{"compound": "monoclinic ZnNi₂B", "space_group": "#12", "method": "r2SCAN meta-GGA", "reflectivity at 450 nm [%]": 46, "reflectivity at 550 nm [%]": 48, "reflectivity at 633 nm [%]": 49, "reflectivity at 650 nm [%]": 50}
{"compound": "hexagonal ZnPt₃SrB", "space_group": "#191", "method": "r2SCAN meta-GGA", "reflectivity at 450 nm [%]": 53, "reflectivity at 550 nm [%]": 53, "reflectivity at 633 nm [%]": 61, "reflectivity at 650 nm [%]": 61}
{"compound": "cubic AuNi₄La", "space_group": "#216", "method": "r2SCAN meta-GGA", "reflectivity at 450 nm [%]": 54, "reflectivity at 550 nm [%]": 61, "reflectivity at 633 nm [%]": 63, "reflectivity at 650 nm [%]": 63}
{"compound": "hexagonal Al₃PtPd₂Zr₃", "space_group": "#189", "method": "r2SCAN meta-GGA", "reflectivity at 450 nm [%]": 53, "reflectivity at 550 nm [%]": 58, "reflectivity at 633 nm [%]": 58, "reflectivity at 650 nm [%]": 59}
{"compound": "orthorhombic GaPtYLa", "space_group": "#38", "method": "r2SCAN meta-GGA", "reflectivity at 450 nm [%]": 37, "reflectivity at 550 nm [%]": 50, "reflectivity at 633 nm [%]": 55, "reflectivity at 650 nm [%]": 55}
{"compound": "orthorhombic GaZnRh₂Sr₂", "space_group": "#72", "method": "r2SCAN meta-GGA", "reflectivity at 450 nm [%]": 58, "reflectivity at 550 nm [%]": 58, "reflectivity at 633 nm [%]": 62, "reflectivity at 650 nm [%]": 62}
{"compound": "Heusler SnNi₂Lu", "method": "r2SCAN meta-GGA", "reflectivity at 450 nm [%]": 40, "reflectivity at 550 nm [%]": 51, "reflectivity at 633 nm [%]": 59, "reflectivity at 650 nm [%]": 60}
{"compound": "CaAcZn2", "space_group": "Fm-3m", "method": "r2SCAN meta-GGA", "reflectivity at 450 nm [%]": 73, "reflectivity at 550 nm [%]": 62, "reflectivity at 633 nm [%]": 58, "reflectivity at 650 nm [%]": 57}
{"compound": "tetragonal BiSn₂Au₄Sb", "space_group": "#139", "method": "r2SCAN meta-GGA", "reflectivity at 450 nm [%]": 85, "reflectivity at 550 nm [%]": 83, "reflectivity at 633 nm [%]": 78, "reflectivity at 650 nm [%]": 78}
{"compound": "HfCu2Ga2", "space_group": "I4/mmm", "method": "r2SCAN meta-GGA", "reflectivity at 450 nm [%]": 38, "reflectivity at 550 nm [%]": 49, "reflectivity at 633 nm [%]": 47, "reflectivity at 650 nm [%]": 47}
{"compound": "monoclinic Cu₅Pt₂", "space_group": "#12", "method": "r2SCAN meta-GGA", "reflectivity at 450 nm [%]": 56, "reflectivity at 550 nm [%]": 62, "reflectivity at 633 nm [%]": 65, "reflectivity at 650 nm [%]": 66}
{"compound": "cubic FeCo₂Si", "space_group": "#225", "method": "r2SCAN meta-GGA", "reflectivity at 450 nm [%]": 60, "reflectivity at 550 nm [%]": 62, "reflectivity at 633 nm [%]": 51, "reflectivity at 650 nm [%]": 48}
{"compound": "monoclinic GaZn₃Ca₂", "space_group": "#8", "method": "r2SCAN meta-GGA", "reflectivity at 450 nm [%]": 60, "reflectivity at 550 nm [%]": 68, "reflectivity at 633 nm [%]": 63, "reflectivity at 650 nm [%]": 61}
{"compound": "Pd7B3", "space_group": "P63mc", "method": "r2SCAN meta-GGA", "reflectivity at 450 nm [%]": 46, "reflectivity at 550 nm [%]": 50, "reflectivity at 633 nm [%]": 54, "reflectivity at 650 nm [%]": 56}
{"compound": "orthorhombic In₃MgSc₂", "space_group": "#65", "method": "r2SCAN meta-GGA", "reflectivity at 450 nm [%]": 56, "reflectivity at 550 nm [%]": 58, "reflectivity at 633 nm [%]": 54, "reflectivity at 650 nm [%]": 54}
{"compound": "TaNiAs", "space_group": "Pnma", "method": "r2SCAN meta-GGA", "reflectivity at 450 nm [%]": 46, "reflectivity at 550 nm [%]": 48, "reflectivity at 633 nm [%]": 49, "reflectivity at 650 nm [%]": 50}
{"compound": "orthorhombic Ti₆CO₂", "space_group": "#58", "method": "r2SCAN meta-GGA", "reflectivity at 450 nm [%]": 47, "reflectivity at 550 nm [%]": 49, "reflectivity at 633 nm [%]": 48, "reflectivity at 650 nm [%]": 49}
{"compound": "B19′ CuZr martensite", "method": "r2SCAN meta-GGA", "reflectivity at 450 nm [%]": 43, "reflectivity at 550 nm [%]": 56, "reflectivity at 633 nm [%]": 60, "reflectivity at 650 nm [%]": 61}
{"compound": "orthorhombic In₄Rh₂LaCa", "space_group": "#38", "method": "r2SCAN meta-GGA", "reflectivity at 450 nm [%]": 48, "reflectivity at 550 nm [%]": 46, "reflectivity at 633 nm [%]": 50, "reflectivity at 650 nm [%]": 50}
{"compound": "rhombohedral Pt₂Te₄Cl", "space_group": "#166", "method": "r²SCAN+rVV10", "reflectivity at 450 nm [%]": 60, "reflectivity at 550 nm [%]": 57, "reflectivity at 633 nm [%]": 54, "reflectivity at 650 nm [%]": 54}
{"compound": "monoclinic Zn₄Pd₃Mg₂", "space_group": "#12", "method": "r2SCAN meta-GGA", "reflectivity at 450 nm [%]": 55, "reflectivity at 550 nm [%]": 60, "reflectivity at 633 nm [%]": 69, "reflectivity at 650 nm [%]": 70}
{"compound": "CaLaMgZn", "space_group": "P4mm", "method": "r2SCAN meta-GGA", "reflectivity at 450 nm [%]": 61, "reflectivity at 550 nm [%]": 61, "reflectivity at 633 nm [%]": 62, "reflectivity at 650 nm [%]": 61}
{"compound": "Nb2MoRu", "space_group": "P4/mmm", "method": "r2SCAN meta-GGA", "reflectivity at 450 nm [%]": 58, "reflectivity at 550 nm [%]": 64, "reflectivity at 633 nm [%]": 68, "reflectivity at 650 nm [%]": 69}
{"compound": "monoclinic ZnAuSr₂", "space_group": "#11", "method": "r2SCAN meta-GGA", "reflectivity at 450 nm [%]": 49, "reflectivity at 550 nm [%]": 58, "reflectivity at 633 nm [%]": 69, "reflectivity at 650 nm [%]": 70}
{"compound": "B2 CdY", "space_group": "#221", "method": "r2SCAN meta-GGA", "reflectivity at 450 nm [%]": 45, "reflectivity at 550 nm [%]": 48, "reflectivity at 633 nm [%]": 49, "reflectivity at 650 nm [%]": 49}
{"compound": "tetragonal Cd₄Mg₂Sr", "space_group": "#139", "method": "r2SCAN meta-GGA", "reflectivity at 450 nm [%]": 74, "reflectivity at 550 nm [%]": 75, "reflectivity at 633 nm [%]": 74, "reflectivity at 650 nm [%]": 73}
{"compound": "rhombohedral AlGa₈Mg₆", "space_group": "#148", "method": "r2SCAN meta-GGA", "reflectivity at 450 nm [%]": 75, "reflectivity at 550 nm [%]": 81, "reflectivity at 633 nm [%]": 83, "reflectivity at 650 nm [%]": 84}
{"compound": "RbLuCuTe3", "space_group": "Cmcm", "method": "r²SCAN+rVV10", "reflectivity at 450 nm [%]": 24, "reflectivity at 550 nm [%]": 18, "reflectivity at 633 nm [%]": 13, "reflectivity at 650 nm [%]": 12}
{"compound": "tetragonal In₂Rh₄SrGe₄", "space_group": "#121", "method": "r2SCAN meta-GGA", "reflectivity at 450 nm [%]": 52, "reflectivity at 550 nm [%]": 53, "reflectivity at 633 nm [%]": 53, "reflectivity at 650 nm [%]": 54}
{"compound": "cubic HgNi₄Np", "space_group": "#216", "method": "r2SCAN meta-GGA", "reflectivity at 450 nm [%]": 54, "reflectivity at 550 nm [%]": 57, "reflectivity at 633 nm [%]": 57, "reflectivity at 650 nm [%]": 58}
{"compound": "cubic Laves phase Mg₂Th", "method": "r2SCAN meta-GGA", "reflectivity at 450 nm [%]": 75, "reflectivity at 550 nm [%]": 80, "reflectivity at 633 nm [%]": 73, "reflectivity at 650 nm [%]": 71}
{"compound": "cubic AlNi₂Sc", "space_group": "#225", "method": "r2SCAN meta-GGA", "reflectivity at 450 nm [%]": 41, "reflectivity at 550 nm [%]": 42, "reflectivity at 633 nm [%]": 40, "reflectivity at 650 nm [%]": 39}